Calculated properties

According to r2SCAN, Sc$_3$C$_2$ in R-3m, No. 166 has a crystallographic density D$_x$ of 3.135 g cm⁻³, an avg. NN distance r$_{NN}$ of 2.241 Å, a lattice parameter a of 3.362 Å, a unit-cell edge length c of 25.80 Å and an average of the 6 shortest interatomic distances from the C site of 2.310 Å. According to r2SCAN, Ta4WNb in P4/mmm has a crystallographic density D$_x$ of 15.72 g cm⁻³, an avg. NN distance r$_{NN}$ of 2.816 Å, a lattice parameter a of 3.268 Å, a unit-cell edge length c of 9.896 Å and an average of the 8 shortest interatomic distances from the Nb site of 2.836 Å. At the r2SCAN level, Sr$_2$Au$_2$MgO$_2$Se$_2$ in I4/mmm, No. 139 shows a crystallographic density D$_x$ of 7.870 g cm⁻³, an avg. NN distance r$_{NN}$ of 2.510 Å, a lattice parameter a of 4.113 Å, a unit-cell edge length c of 19.54 Å and an average of the 4 shortest interatomic distances from the Au site of 2.798 Å. At the r2SCAN+rVV10 level, In2ZrH6 in P-3m1 shows a crystallographic density D$_x$ of 5.778 g cm⁻³, an avg. NN distance r$_{NN}$ of 2.057 Å, a lattice parameter a of 5.643 Å, a unit-cell edge length c of 3.407 Å and a H-site bond distance averaged over the first neighbor shell of 2.053 Å. According to PBEsol, PrCu2B2 in Fmmm, orthorhombic has a crystallographic density D$_x$ of 7.951 g cm⁻³, an avg. NN distance r$_{NN}$ of 2.152 Å and an average bond length from Cu to its 4 closest atoms of 2.277 Å. According to r2SCAN, AuSi in Pnma, No. 62 has a crystallographic density D$_x$ of 9.922 g cm⁻³, an avg. NN distance r$_{NN}$ of 2.450 Å, a lattice parameter a of 7.318 Å, a length of lattice vector b of 3.910 Å, a unit-cell edge length c of 5.265 Å and an average of the 8 shortest interatomic distances from the Si site of 2.844 Å. At the r2SCAN level, BaHfSb$_2$O$_8$ in P-3m1, No. 164 shows a crystallographic density D$_x$ of 5.320 g cm⁻³, an avg. NN distance r$_{NN}$ of 1.961 Å, a lattice parameter a of 5.801 Å, a unit-cell edge length c of 7.362 Å and an average of the 6 shortest interatomic distances from the Hf site of 2.055 Å. At the r2SCAN level, Cd$_6$ZnTe$_7$ in R3m, No. 160 shows a crystallographic density D$_x$ of 5.649 g cm⁻³, an avg. NN distance r$_{NN}$ of 2.797 Å, a lattice parameter a of 4.590 Å, a unit-cell edge length c of 78.94 Å and an average of the 4 shortest interatomic distances from the Te site of 2.814 Å. At the r2SCAN level, Hf$_2$N$_2$Se in P6$_3$/mmc, No. 194 shows a crystallographic density D$_x$ of 10.32 g cm⁻³, an avg. NN distance r$_{NN}$ of 2.283 Å, a lattice parameter a of 3.616 Å, a unit-cell edge length c of 13.18 Å and an average of the 12 shortest interatomic distances from the Se site of 3.047 Å. At the r2SCAN level, LiPbSeI in R3m, No. 160 shows a crystallographic density D$_x$ of 6.035 g cm⁻³, an avg. NN distance r$_{NN}$ of 2.937 Å, a lattice parameter a of 4.275 Å, a unit-cell edge length c of 21.91 Å and an average of the 6 shortest interatomic distances from the Li site of 2.950 Å. At the r2SCAN level, Ag$_2$HgSiTe$_4$ in Pmn2$_1$, No. 31 shows a crystallographic density D$_x$ of 6.276 g cm⁻³, an avg. NN distance r$_{NN}$ of 2.626 Å, a lattice parameter a of 8.821 Å, a length of lattice vector b of 7.748 Å, a unit-cell edge length c of 7.392 Å and a Te-site bond distance averaged over the first neighbor shell of 2.536 Å. According to r2SCAN+D3(BJ), LuBiO$_2$I$_2$ in P4mm, No. 99 has a crystallographic density D$_x$ of 7.845 g cm⁻³, an avg. NN distance r$_{NN}$ of 2.608 Å, a lattice parameter a of 3.910 Å, a unit-cell edge length c of 9.272 Å and an average of the 4 shortest interatomic distances from the Lu site of 2.217 Å. At the HSE06 level, Ta$_2$O$_5$ in Cmmm, No. 65 (starting from the P2/m structure) shows a crystallographic density D$_x$ of 7.634 g cm⁻³, an avg. NN distance r$_{NN}$ of 1.931 Å, a lattice parameter a of 3.836 Å, a length of lattice vector b of 13.02 Å, a unit-cell edge length c of 3.849 Å and a shortest interatomic distance involving Ta of 1.897 Å. When Ta2O5 (phase not stated) is measured, the density is 8.2 g/cm³ (given as specific gravity). At the r2SCAN level, W$_2$Mo$_4$CoRu$_3$ in Amm2, No. 38 shows a crystallographic density D$_x$ of 12.42 g cm⁻³, an avg. NN distance r$_{NN}$ of 2.610 Å, a lattice parameter a of 4.420 Å, a length of lattice vector b of 4.421 Å, a unit-cell edge length c of 15.24 Å and an average bond length from Co to its 14 closest atoms of 2.851 Å. At the r2SCAN level, Sn2Bi2S5 in Cm shows a crystallographic density D$_x$ of 5.524 g cm⁻³, an avg. NN distance r$_{NN}$ of 2.668 Å, a lattice parameter a of 13.08 Å, a length of lattice vector b of 5.700 Å, a unit-cell edge length c of 9.180 Å and a lattice parameter β (conventional cell) of 134.2 deg. According to rVV10, CaMnAs in P4/nmm, No. 129 has a crystallographic density D$_x$ of 4.875 g cm⁻³, an avg. NN distance r$_{NN}$ of 2.658 Å, a lattice parameter a of 3.961 Å, a unit-cell edge length c of 7.380 Å and an average of the 12 shortest interatomic distances from the Ca site of 3.247 Å.